r2SCAN+rVV10 run on AgBiSn2Se4 (P2/m, #10), 119Sn Mössbauer spectrum finished: ⟨δ⟩ relative to CaSnO3 or SnO2 = 3.64 mm/s
r²SCAN run on BaCeSn2S6 (Pmc21, #26), 119Sn Mössbauer spectrum finished: ⟨δ⟩ relative to CaSnO3 or SnO2 = 1.95 mm/s